First-principles data

At the DFT-r2SCAN level, hexagonal TiSe (titanium selenide) in P-6m2 shows a cell length a of 3.418 angstrom, a unit cell dimension c of 3.380 angstrom, a ρ of 6.159 g cm⁻³, an average nearest-neighbor distance of 2.598 angstrom and a shortest interatomic distance of 2.598 angstrom. According to DFT-r2SCAN, tetragonal Ta2V2GeSi in P4mm has a cell length a of 3.558 angstrom and a unit cell dimension c of 7.027 angstrom. According to DFT-r2SCAN, monoclinic In2GaAl3N6 (indium gallium aluminum nitride) in Pm has a cell length a of 4.598 angstrom, a b lattice parameter of 3.235 angstrom and a unit cell dimension c of 9.782 angstrom. According to DFT-r2SCAN, tetragonal intermetallic MoCuAl4 in I4/mmm has a cell length a of 6.175 angstrom and a unit cell dimension c of 5.510 angstrom.